First-principles data

amorphous InGaZnO4 of low density (5.24 g/cm³), In atom (neighbours O at 2.11, 2.15, 2.16, 2.19, 2.27 and 2.35 Å; nearest metal In at 3.14 Å; 4.57 Å from the defect) at an O vacancy holding one H (charge 0; as H on metal; the missing O was bonded to 2 In and 2 Zn; nearest metals Zn at 1.8 Å, Zn at 2.0 Å, Ga at 3.3 Å, In at 3.3 Å and In at 3.4 Å) by r2SCAN meta-GGA (remark: a learned potential made the glass; it may ionize in a larger cell; this form is never the stable one in HSE06) → s-orbital spin population in the atom's PAW sphere 0.005 electrons, p-projected spin density integrated over the atomic PAW sphere 0.000 electrons, nd↑ − nd↓ in the atom's PAW sphere 0.000 electrons
hafnium carbide (Fm-3m), Ta incorporated on the Hf sublattice, chemical-potential range limited by precipitation of the pure elements or by vacancies forming spontaneously, without other compounds as competing phases by optB86b-vdW on r2SCAN geometries (remark: not checked against measurements) → solution energy of Ta under Hf-rich conditions, relative to bulk Ta -0.35 eV, solution energy of Ta under C-rich conditions, relative to bulk Ta -1.77 eV
Al2O3 on GaN(0001), N vacancy with added O (charge +1; 1.5 Å into the GaN from the interface at the Ga face (0001) of GaN; nearest its centre are O at 0.0 Å, Ga at 2.0 Å and Ga at 2.0 Å) in a stack by PBEsol on HSE06 geometries (remark: atoms' shifts narrowly missed their lab check; one small model of the interface; the glass has partly ordered) → change in initial-state O 1s binding energy caused by the defect at one atom 3.2 Å from its centre 0.51 eV
aqueous Si-O scission with OH⁻ as the etching species (SiF₃-OSiH₃ cluster for SiO₂), with 1 more explicit water and 1 M etchant, adduct-forming associative path by ωB97M-V/SMD//B3LYP-D4 (remark: this method missed its lab check; with so few waters the barrier may be far off) → gas-phase electronic energy component of the Gibbs free energy of activation at 25 °C 57.8 kJ mol⁻¹, continuum solvation component of the Gibbs free energy barrier at 25 °C 33.1 kJ mol⁻¹, ZPE contribution to ΔG‡ at 25 °C -5.7 kJ mol⁻¹, thermal contribution to the activation enthalpy (excluding zero-point energy) at 25 °C -1.2 kJ mol⁻¹, −TΔS contribution to ΔG‡ at 25 °C 2.2 kJ mol⁻¹
a-Ga-Zn-O (cation ratio Ga:Zn = 1:2), O atom (of those within 4 Å) whose 1s level changes most at an O vacancy (charge +2) by HSE06 ΔSCF on r2SCAN geometries (remark: not checked against measurements; a learned potential made the glass; without the cell's charged background, about 0.2 eV higher per unit of positive charge; most sites include a lasting rearrangement of the glass) → chemical shift of the O 1s binding energy with respect to its average in the defect-free film, averaged over the 10 O atoms bound to 1 Ga and 3 Zn 0.30 eV
monoclinic ZrO₂ of space group P21/c doped with Y at a 6.25% cation-site fraction and H at a 3.12% anion-site fraction, cell and ions relaxed to zero stress, single Zr₃₀Y₂O₆₂H₂ SQS cell by r2SCAN+rVV10 (remark: not checked against measurements) → Hill bulk modulus, BH 183 GPa, Hill shear modulus, GH 88 GPa
fluorinated α-Al2O3(0001), with 5.1 terminal F and 5.1 bridging F per nm², etch step *AlF2 + *O + HF(g) + H2O(g) → *AlF2-F + *O-H + H2O(g) (HF splitting its H-F bond over AlF2 and O, with H2O as the proton's relay), 1.37 nm² cell by HSE06-D3(BJ)//r2SCAN+rVV10 (remark: not checked against measurements; a better way to the gas may need less; other bonds change too; the product isn't quite the equation's) → desorption energy E_des of the volatile product 1.10 eV
wurtzite BeO (P63mc), Br on O's site by HSE06 hybrid DFT (remark: a further charge may be stable; this method missed its lab check) → q_max (stable charge states) 1 e, lowest charge state that is stable -1 e